Simulation summary

When the cyclic adsorbate cyclo[C(CH₂CH₃)(O)CHCCHCH] on an Ir(100) slab is calculated with RPBE//rev-vdW-DF2 (remark: the same calculation in rev-vdW-DF2 missed its lab check), the formation energy relative to CH₄(g), H₂O(g) and H₂(g) is 8.70 eV.

When an adsorbed H atom on the mixed Al–Rh termination of RhAl(110) in the presence of preadsorbed Cl (3.0 atoms nm⁻²) (1.01 nm² cell) is calculated with RPBE//rev-vdW-DF2 (remark: the same calculation in rev-vdW-DF2 missed its lab check on clean surfaces), the formation energy with H₂(g) as the reference state is -0.40 eV and the adsorption energy relative to that on the clean surface (positive = destabilized) is -0.04 eV.